DFT results

r2SCAN predicts that a sheet of GeSc2Se2Te2 (remark: doubtful) has an electron affinity of 5.07 eV.
r2SCAN gives trigonal HfZr2N3 (P-3m1) (-0.5% axial strain in the [11-20] direction) a density of states within about 0.4 eV of the Fermi level of 0.254 states/eV per atom, an energy relative to the unstrained cell of 0.458 meV/atom and a uniaxial stress, positive in tension of -2.379 GPa.
PBE predicts that tetragonal elemental iron (I4/mmm) (applied [100]–[001] shear of +4.5%) has a net magnetic moment of 0.00 μB/atom. As measured, Fe (bct, I4/mmm) has a saturation moment per atom of 2.2 μB (40 K, 0.8 nm film on MgO(001), Au capped, polarised neutron reflection).
PBE predicts that trigonal HfTi2C3 (P-3m1) (remark: without LO-TO splitting) has a highest zone-center phonon frequency of 680 cm-1.
HSEsol gives aluminium nitride (cell parameters taken from GaN) a calculated band gap of 4.81 eV. In the lab, unstrained AlN (P63mc) shows a band gap of 6.28 eV.
r2SCAN gives monoclinic CuIn4 (C2/m) (remark: doubtful: it relaxed to a cell whose proportions differ from the given one's by over 8%) a volume of 23.1 Å³/atom.
GW (G0W0 from PBEsol) gives orthorhombic Ga3AlP3Sb (Pmm2) a calculated smallest direct gap of 1.348 eV.
PBE gives magnesioferrite (magnesium ferrite) (cell parameters taken from MnFe2O4) a net magnetic moment of 1.32 μB/atom. Measurements on unstrained MgFe2O4 (spinel, Fd-3m) find a saturation moment per atom of 0.157 μB (0 K).